DFT results

Hf2S3Te in P3m1, neutral O interstitial, 24-atom cell; PBE+D3(BJ); greatest distance moved by any host atom 0.488 Å
NbSiC2 in P6_3mc, substitutional Ga impurity at the Si site (Ga_Si), 1 in every 8 substituted; RPBE; density of states N(E) averaged over approximately EF ± 0.4 eV 0.375 states/eV per atom